With MS-PBEl, we obtain for PtPd4(110) (space group I4/m) (13.0 Å thick) (remark: doubtful: it includes the strain energy of another functional's geometry) an E_surf of 1.76 J/m2.
Calculations on TiPdIn(10-10) (space group P63/mmc) (4.0 Å thick) with HSE (remark: doubtful: it includes the strain energy of another functional's geometry) yield an E_surf of 1.62 J/m2.
With mBEEF, we obtain for YMoN3(110) (space group P21/m) (8.9 Å thick) (remark: doubtful: it includes the strain energy of another functional's geometry) an E_surf of 0.82 J/m2.
With MS1, we obtain for the (100) surface of Hf2CN (space group P4/nmm) (9.7 Å film) (remark: doubtful: it includes the strain energy of another functional's geometry) an E_surf of 3.37 J/m2.
With vdW-DF-cx, we obtain for the (11-20) surface of Sr2RhGa (space group R3m) (4.3 Å film) (remark: doubtful: it includes the strain energy of another functional's geometry) an E_surf of 0.77 J/m2.
With HSE12s, we obtain for Ni2CuAl(110) (space group Pmmm) (4.1 Å thick) (remark: doubtful: it includes the strain energy of another functional's geometry) an E_surf of 1.68 J/m2.
Calculations on the (001) surface of CaTiF6 (space group Fm-3m) (4.1 Å film) with SOGGA (remark: doubtful: it includes the strain energy of another functional's geometry) yield an E_surf of 0.35 J/m2.
Calculations on RhAu3Cu4(100) (space group C2/m) (8.0 Å thick) with GGA-PBEsol yield an E_surf of 1.69 J/m2.
Calculations on the (010) surface of Sr2Bi2O2S3 (space group C2/m) (5.9 Å film) with MACE-MPA-0 (machine-learned potential) yield an E_surf of 0.75 J/m2.
Calculations on RbSr2BiO5(100) (space group Immm) (8.5 Å thick) with HSE yield an E_surf of 0.64 J/m2.
With DFT-LDA, we obtain for the (110) surface of CuAlGe (space group F-43m) (10.1 Å film) (remark: doubtful: it includes the strain energy of another functional's geometry) an E_surf of 1.23 J/m2.
With PET-MAD-S 1.6 (machine-learned potential), we obtain for the (100) surface of LaPdAuGe2 (space group P4/nmm) (8.8 Å film) an E_surf of 1.05 J/m2.
With r2SCAN+SOC, we obtain for MgTaIrZn(110) (space group F-43m) (4.4 Å thick) an E_surf of 1.68 J/m2.
Calculations on YSc2Al6(10-10) (space group P6/mmm) (20.1 Å thick) with GGA-PBEsol yield an E_surf of 1.38 J/m2.
Calculations on IrCo2AgAl4(11-20) (space group R-3m) (8.4 Å thick) with HSE (remark: doubtful: it includes the strain energy of another functional's geometry) yield an E_surf of 1.51 J/m2.
With GGA-PBEsol, we obtain for CrIr3(311) (space group Pm-3m) (6.8 Å thick) an E_surf of 3.54 J/m2.